Formula & Space group & Case & Functional & Result \\
\hline
(111)-oriented cubic CsScO2 surface & Fd-3m, #227 & - & r²SCAN & ionization energy 3.31 eV \\
orthorhombic magnesium orthostannate & Pbam, #55 & start: r²SCAN & G0W0 from r2SCAN & minimum direct band gap E_g (G0W0 on r2SCAN) 5.86 eV; energy of the minimum direct gap above E_g in r²SCAN-based G₀W₀ 0.09 eV \\
hexagonal vanadium(II) sulfide & P6_3/mmc, #194 & bands: r2scan, kelvin: 600 & r2SCAN+DMFT on the frontier bands at 600 K, paramagnetic & screened local moment along a single axis in paramagnetic frontier-band DMFT 2.8 μ_B \\
monoclinic YTa3N6 & P2_1/m, #11 & start: r²SCAN & G0W0 from r2SCAN & minimum direct band gap E_g (G0W0 on r2SCAN) 1.26 eV; energy of the minimum direct gap above E_g in r²SCAN-based G₀W₀ 0.00 eV \\
MnMo2S4 & C2/m & - & r2SCAN+rVV10 & maximum atomic magnetic moment μ_max 4.11 μ_B; net magnetization 0.00 T; magnetic energy difference ΔE = E_other − E_FM (lowest-energy other order) -120 meV per magnetic atom \\
In24Al7BiP32 & P-43m & - & r2SCANh & formation energy per atom -0.44 eV/atom \\
KLaSiS4 & P21 & - & G0W0 with spin-orbit coupling & computed energy band gap 4.58 eV \\
orthorhombic strontium magnesium tetrafluoride & Cmc2_1, #36 & - & HSE06 & computed minimum direct band gap 9.18 eV \\